Simulation summary

optB88-vdW run on NbSi in Amm2 finished: density of states within about 0.4 eV of the Fermi level = 0.501 states/eV per atom